{"compound": "Sn2Pt2S7Te", "space_group": "#8", "system": "shear strain of +5.4% between the [001] and [010] directions", "method": "DFT-r2SCAN", "calculated smallest direct gap [eV]": 0.850}